DFT results

crystal  space group  theory  energy of formation [eV per atom]
LiSn$_{2}$Cl$_{5}$ (lithium tin chloride)  P1  HSEsol  -1.24
AlSeCl  Pnnm  r²SCAN+rVV10  -1.38
intermetallic Ti$_{2}$Nb$_{3}$Re$_{2}$Cu  P4/mmm  DFT-r2SCAN  -0.25
Ag$_{2}$MnTe$_{3}$ (silver manganese telluride)  Imm2  DFT-r2SCAN  -0.15
MnCoAs  P-62m  DFT-PBE  -0.23
Cs$_{4}$Au$_{2}$(CN)Cl  R3m  r²SCAN+rVV10  -0.78
CrRhAs (chromium rhodium arsenide)  P$\bar{6}$2m  DFT-PBE  -0.25
CsSnCl$_{3}$ (cesium tin chloride)  P6$_{3}$mc  DFT-PBE  -1.46
Ti$_{5}$Sb$_{2}$S$_{3}$  R$\bar{3}$m  DFT-PBE  -0.99
Ca$_{2}$TiO$_{4}$ (calcium titanium oxide)  I4/mmm  r²SCAN+rVV10  -3.40
AgF$_{3}$ (silver fluoride)  P6$_{3}$22  DFT-r2SCAN  -1.15
Bi2TeS  P3m1  DFT-r2SCAN  -0.28